pristine Ru(0001) compared to a-SiO2 with a surface OH density of 4.1 per nm², initial uptake of tricarbonyl(trimethylenemethane)ruthenium after the inhibitor acetylacetone (enol) (100 Pa; a layer with a one-molecule gap in each cell wherever it stays), precursor pressure at the surface 10 Pa | transition-state theory on r2SCAN+rVV10 (no better than guessing on published processes) (remark: this method missed its lab check on sticking probabilities; first steps on ideal surfaces, not a film's selectivity; one patch of a glass that a learned potential made; the reference surface relaxed to a lower form; the slab has a lower form; this approach missed its lab check on selectivity; uptake on Ru(0001) is rough) | log10(R_Ru(0001)/R_SiO2) for uptake at 150 °C 7.6